## K2EuBr4 (space group Pbam)
r2SCAN+rVV10 results
conduction-band effective mass: 0.42 m_e

## Nd4Cu(TeO3)5Cl3 (space group C2)
DFT (r2SCAN) results
conduction-band effective mass: 2.90 m_e

## RbLiZnSe2 (space group I-4m2)
DFT (r2SCAN) results
conduction-band effective mass: 0.23 m_e

## La3TaO7 (space group Cmmm)
DFT (r2SCAN) results
conduction-band effective mass: 1.10 m_e